DFT results

PBEsol run on beta-Si3N4 in P63/m finished: hole mass (harmonic mean over directions) = 0.975 m_e
WC run on hexagonal boron nitride, at 1.5 GPa (remark: doubtful) finished: hole mass (harmonic mean over directions) = 0.902 m_e
LDA run on orthorhombic Si₂GeO₆ in C222, -1% biaxial strain in the (001) plane (remark: doubtful) finished: hole mass (harmonic mean over directions) = 2.535 m_e
r2SCAN run on monoclinic Ga₂GeSiO₇ in Cm, on the lattice of In2GeSiO7 (remark: doubtful) finished: hole mass (harmonic mean over directions) = 3.111 m_e
PBE run on monoclinic YAlTaNbO₈ in P2 finished: hole mass (harmonic mean over directions) = 1.880 m_e
r2SCAN+rVV10 run on tetragonal Sc₂TaVO₈ in I4̄, +3% biaxial strain in the (001) plane finished: hole mass (harmonic mean over directions) = 2.060 m_e, energy relative to the unstrained cell = 22.68 meV/atom, mean in-plane stress, positive in tension = 10.56 GPa
PBE+D3(BJ) run on orthorhombic ordered W₀.₇₅Mo₀.₂₅Se₂ in Imm2, +1% biaxial strain in the (001) plane finished: hole mass (harmonic mean over directions) = 0.890 m_e, energy relative to the unstrained cell = 1.505 meV/atom, mean in-plane stress, positive in tension = 1.288 GPa
PBEsol run on monoclinic Y₂Si₂O₇ (yttrium disilicate) in P2₁/m finished: hole mass (harmonic mean over directions) = 4.051 m_e
PBEsol run on orthorhombic Cs₂S₃ (dicesium trisulfide) in Cmc2₁, +5.4% shear strain between [010] and [001] (remark: doubtful) finished: hole mass (harmonic mean over directions) = 2.982 m_e
LDA run on orthorhombic Cd₂ZnTe₃ in Imm2, -3% biaxial strain in the (010) plane finished: hole mass (harmonic mean over directions) = 0.170 m_e, energy relative to the unstrained cell = 14.20 meV/atom, mean in-plane stress, positive in tension = -2.418 GPa
r2SCAN run on tetragonal Ag₂AlGaSe₄ in I4̄ finished: hole mass (harmonic mean over directions) = 0.378 m_e, shear modulus (Hill average) = 17.39 GPa, Young's modulus (Hill average) = 47.45 GPa, elastic constant C11 = 77.46 GPa, elastic constant C12 = 50.61 GPa
revPBE run on rhombohedral Na₂TaNbO₆ in R3, at 4 GPa (remark: doubtful) finished: hole mass (harmonic mean over directions) = 6.566 m_e
vdW-DF-cx run on orthorhombic YSc₆InN₈ in Cmmm, +4.5% biaxial strain in the (001) plane, other dimensions held finished: hole mass (harmonic mean over directions) = 0.376 m_e, energy relative to the unstrained cell = 66.01 meV/atom, mean in-plane stress, positive in tension = 17.93 GPa
PBE run on hexagonal KSrCO₃F in P6̄m2, +2% biaxial strain in the (0001) plane (remark: doubtful) finished: hole mass (harmonic mean over directions) = 2.126 m_e
LDA run on monoclinic MgCd₄Zn₃O₈ in Pm, -1.2% uniaxial strain along [001] finished: hole mass (harmonic mean over directions) = 0.273 m_e, energy relative to the unstrained cell = 0.431 meV/atom, uniaxial stress, positive in tension = -0.860 GPa
PBEsol run on Sn3N4 in I-43d finished: hole mass (harmonic mean over directions) = 0.975 m_e, shear modulus (Hill average) = 35.14 GPa, Young's modulus (Hill average) = 91.25 GPa, elastic constant C11 = 93.44 GPa, elastic constant C12 = 66.49 GPa; vs measured: Sn3N4 (γ, spinel, Fd-3m): shear modulus = 64 GPa (nanoindentation)